Calculated properties

formula	space group	method	result
Sc3Cu3Ga8	Immm	r²SCAN	imaginary part of the dielectric constant due to interband transitions at 3 eV 21; imaginary part of the dielectric constant due to interband transitions at 5 eV 9.3
AuMoPd₂	R-3m	r²SCAN	imaginary part of the dielectric constant due to interband transitions at 0.5 eV 66; imaginary part of the dielectric constant due to interband transitions at 0.75 eV 61; imaginary part of the dielectric constant due to interband transitions at 1 eV 47; imaginary part of the dielectric constant due to interband transitions at 1.25 eV 35; imaginary part of the dielectric constant due to interband transitions at 1.5 eV 26; imaginary part of the dielectric constant due to interband transitions at 2 eV 23
Au₂MgZn	I-4m2	r²SCAN	imaginary part of the dielectric constant due to interband transitions at 0.5 eV 22; imaginary part of the dielectric constant due to interband transitions at 0.75 eV 17; imaginary part of the dielectric constant due to interband transitions at 1 eV 37; imaginary part of the dielectric constant due to interband transitions at 1.25 eV 64; imaginary part of the dielectric constant due to interband transitions at 1.5 eV 43; imaginary part of the dielectric constant due to interband transitions at 2 eV 18
AlBa₂PdZn₆	R-3m	r²SCAN	imaginary part of the dielectric constant due to interband transitions at 0.5 eV 93; imaginary part of the dielectric constant due to interband transitions at 0.75 eV 46; imaginary part of the dielectric constant due to interband transitions at 1 eV 33; imaginary part of the dielectric constant due to interband transitions at 1.25 eV 31; imaginary part of the dielectric constant due to interband transitions at 1.5 eV 33; imaginary part of the dielectric constant due to interband transitions at 2 eV 16
IrNiY₂	P2₁/m	r²SCAN	imaginary part of the dielectric constant due to interband transitions at 3 eV 12; imaginary part of the dielectric constant due to interband transitions at 5 eV 6.4
AlMg₃Sr	P2₁/m	r²SCAN	imaginary part of the dielectric constant due to interband transitions at 3 eV 7.4; imaginary part of the dielectric constant due to interband transitions at 5 eV 1.9
Nb2RuB2	P4/mbm	r²SCAN	imaginary part of the dielectric constant due to interband transitions at 3 eV 22; imaginary part of the dielectric constant due to interband transitions at 5 eV 13
Ni₄P₂Sr	Cmmm	r²SCAN	imaginary part of the dielectric constant due to interband transitions at 3 eV 6.6; imaginary part of the dielectric constant due to interband transitions at 5 eV 5.3
CoNbTe₅	Cmcm	r2SCAN+rVV10	imaginary part of the dielectric constant due to interband transitions at 3 eV 13; imaginary part of the dielectric constant due to interband transitions at 5 eV 7.7
Ge₂Pd₃Y	P6₃/mmc	r²SCAN	imaginary part of the dielectric constant due to interband transitions at 0.5 eV 90; imaginary part of the dielectric constant due to interband transitions at 0.75 eV 44; imaginary part of the dielectric constant due to interband transitions at 1 eV 30; imaginary part of the dielectric constant due to interband transitions at 1.25 eV 24; imaginary part of the dielectric constant due to interband transitions at 1.5 eV 17; imaginary part of the dielectric constant due to interband transitions at 2 eV 11
Ir2PtZn8	Cmmm	r²SCAN	imaginary part of the dielectric constant due to interband transitions at 0.5 eV 66; imaginary part of the dielectric constant due to interband transitions at 0.75 eV 46; imaginary part of the dielectric constant due to interband transitions at 1 eV 46; imaginary part of the dielectric constant due to interband transitions at 1.25 eV 31; imaginary part of the dielectric constant due to interband transitions at 1.5 eV 26; imaginary part of the dielectric constant due to interband transitions at 2 eV 17
B₄HfNb₃	Pmm2	r²SCAN	imaginary part of the dielectric constant due to interband transitions at 3 eV 15; imaginary part of the dielectric constant due to interband transitions at 5 eV 14
RhSc₈	I4/mmm	r²SCAN	imaginary part of the dielectric constant due to interband transitions at 3 eV 8.5; imaginary part of the dielectric constant due to interband transitions at 5 eV 5.5
Ni₂Sc₂Zn₃	C2/m	r²SCAN	imaginary part of the dielectric constant due to interband transitions at 0.5 eV 70; imaginary part of the dielectric constant due to interband transitions at 0.75 eV 61; imaginary part of the dielectric constant due to interband transitions at 1 eV 39; imaginary part of the dielectric constant due to interband transitions at 1.25 eV 28; imaginary part of the dielectric constant due to interband transitions at 1.5 eV 26; imaginary part of the dielectric constant due to interband transitions at 2 eV 17
InTa₇	Cmmm	r²SCAN	imaginary part of the dielectric constant due to interband transitions at 3 eV 15; imaginary part of the dielectric constant due to interband transitions at 5 eV 14
Fe₆Ge₆Yb	P6/mmm	r²SCAN	imaginary part of the dielectric constant due to interband transitions at 0.5 eV 60; imaginary part of the dielectric constant due to interband transitions at 0.75 eV 51; imaginary part of the dielectric constant due to interband transitions at 1 eV 37; imaginary part of the dielectric constant due to interband transitions at 1.25 eV 30; imaginary part of the dielectric constant due to interband transitions at 1.5 eV 29; imaginary part of the dielectric constant due to interband transitions at 2 eV 22